First-principles data

Calculations on the (11-20) surface of Ba4SiGe (R-3m) (5.5 Å film) with r²SCAN yield an IP of 2.25 eV.

Calculations on the As(S) defect (site 2 of 2) in a sheet of ordered MoSSe₀.₅Te₀.₅ (12.5% As substitution) with HSE06 (remark: doubtful) yield an IP of 5.43 eV.

With r²SCAN, we obtain for the (100) surface of BaZnOS (Pca21) (15.6 Å film) an IP of 4.41 eV.

With rVV10, we obtain for a two-dimensional structure of Re1 S1 Te1 (P-1) (number of layers: 1) an IP of 5.16 eV.

Calculations on the (110) surface plane of NaTl₂AlF₆ (sodium thallium aluminum fluoride) (Fm-3m) (thickness t = 8.8 Å) with r²SCAN yield an IP of 7.03 eV.

Calculations on the (11-20) surface plane of RuTlF₆ (ruthenium thallium fluoride) (R-3m) (thickness t = 11.6 Å) with HSE06 yield an IP of 9.43 eV.

Calculations on ordered In₀.₇₅Ga₀.₂₅As(11-20) (P3m1) (thickness t = 8.4 Å) with HISS+SOC yield an IP of 5.64 eV.

With r²SCAN, we obtain for the (001) surface of LaSe2 (P21/c) (4.2 Å film) an IP of 6.11 eV.

Calculations on Cu2 Ge1 Se3(100) (Cmc2₁) (thickness t = 11.7 Å) with GGA-PBEsol yield an IP of 4.66 eV.

Calculations on the (110) surface of Rb4HfTe4 (I-42m) (20.9 Å film) with N12 yield an IP of 3.82 eV.

With HSE06, we obtain for the (010) surface of TlMnCl3 (Pnma) (3.8 Å film) an IP of 7.42 eV.

Calculations on a two-dimensional structure of PbO (lead oxide) (P6₃mc) (layer count 2) with r²SCAN (remark: doubtful) yield an IP of 4.59 eV.

Calculations on the (100) surface of SrSnS2 (Pmn21) (8.3 Å film) with HSE06 yield an IP of 4.79 eV.

Calculations on the (001) surface of Pb2SnS3 (Immm) (18.6 Å film) with TASK yield an IP of 3.46 eV.

Calculations on ordered Mg₀.₇₅Zn₀.₂₅O(100) (Imm2) (thickness t = 5.2 Å) with HISS yield an IP of 6.58 eV.

Calculations on the (10-10) surface plane of InGa₃Al₂N₆ (indium gallium aluminum nitride) (P31m) (thickness t = 9.6 Å) with r²SCAN yield an IP of 6.15 eV.

With HISS, we obtain for Ag2 Se1 Si1 Te2(010) (Cmc2₁) (thickness t = 3.7 Å) an IP of 6.04 eV.

With LDA, we obtain for the (11-20) surface plane of Rb₂LiIrH₆ (rubidium lithium iridium hydride) (P-3m1) (thickness t = 5.9 Å) an IP of 3.93 eV.

Calculations on Pb6 S2 Se1 Te3(010) (C2/m) (thickness t = 19.7 Å) with GGA-PBEsol yield an IP of 4.53 eV.

Calculations on a two-dimensional structure of ordered Sn₀.₆Ge₀.₄SSe (Cm) (layer count 2) with HSE06+D3(BJ) (remark: doubtful) yield an IP of 6.14 eV.

With HSE06, we obtain for ordered PbS₀.₂Te₀.₈(010) (C2/m) (thickness t = 4.5 Å) an IP of 4.87 eV.

With mBEEF, we obtain for ordered Cs₀.₅Rb₀.₅CdP(11-20) (P-3m1) (thickness t = 11.0 Å) an IP of 3.76 eV.

Calculations on the (001) surface of NaP (P212121) (15.1 Å film) with TASK yield an IP of 2.13 eV.

Calculations on the (110) surface of Ga2Al3N5 (I4/mmm) (8.2 Å film) with optPBE-vdW yield an IP of 4.76 eV.

With HLE16, we obtain for a two-dimensional structure of PbMnBr₄ (lead manganese bromide) (P2/m) (number of layers: 1) an IP of 8.53 eV.

Calculations on the (001) surface plane of NaMoF₆ (sodium molybdenum fluoride) (Fm-3m) (thickness t = 8.4 Å) with GGA-PBEsol yield an IP of 5.32 eV.

With LDA, we obtain for a two-dimensional structure of ordered Hf₀.₇₅Ti₀.₂₅S₂ (R-3m) (layer count 3) an IP of 6.36 eV.

Calculations on the (10-11) surface plane of Ag₂Cr₂TiSe₆ (silver chromium titanium selenide) (P-31m) (thickness t = 8.3 Å) with r²SCAN yield an IP of 5.43 eV.

Calculations on the (010) surface plane of K₂CuNbSe₄ (potassium copper niobium selenide) (Fddd) (thickness t = 16.7 Å) with HISS yield an IP of 5.51 eV.

With LDA, we obtain for S1 Se2 Y2(010) (Immm) (thickness t = 8.4 Å) an IP of 5.60 eV.

With vdW-DF2, we obtain for the (11-20) surface plane of SrCrF₆ (strontium chromium fluoride) (R-3m) (thickness t = 7.1 Å) an IP of 7.59 eV.

Calculations on ordered Ge₀.₇₅Si₀.₂₅(010) (P2₁/m) (H-terminated 11.8 Å slab) with LAK yield an IP of 4.57 eV.